Calculations on AuTeI (001) in #14 (10.7 Å film) with PBE (remark: doubtful: it includes the strain energy of another functional's geometry) yield a surface energy of 0.16 J/m².